First-principles data

| formula | space group | system | measured | theory | remark | result |
|---|---|---|---|---|---|---|
| Ca₅Ge₃O | I4/mcm | (100) face | - | RPBE | - | E_ads(N) from RPBE -0.16 eV |
| SnAuTi₆ | Pm3̄ | - | - | DFT-r2SCAN | - | bulk modulus 129 GPa |
| Sn₃GeO₅ | P2₁ | - | - | DFT-HSE06 | - | cell volume per atom 16.8 Å³/atom |
| CuNi7Ta16O48 | P-1 | (100) surface | - | r²SCAN+U | may be polar | E_surf 1.46 J/m2 |
| Al₂Ta₃C | P4₁32 | (111) face | - | DFT-r2SCAN | - | E_surf 2.61 J/m2 |
| VAl₃₁O₄₈ | R3 | - | - | DFT-r2SCAN | - | density ρ 4.02 g/cm³; decomposition energy ΔEd (compound minus competing phases) 7 meV atom⁻¹; atomisation energy per atom 6.44 eV/atom |
| NbHf₄C₅ | R3̄m | - | - | DFT-r2SCAN | - | ΔHf -1.02 eV/atom |
| scheelite-type strontium molybdate | - | - | density = 4.662 g/cm³ (298 K) | DFT-HSE06 | - | calculated minimum vertical gap between the valence and conduction bands 5.41 eV; density ρ 4.65 g/cm³; decomposition energy ΔEd (compound minus competing phases) -267 meV atom⁻¹ |